| crystal | symmetry | theory | calculated band gap E_g [eV] |
|---|---|---|---|
| trigonal Zn(BrO3)2 | P3 | HSE06 hybrid DFT | 5.37 |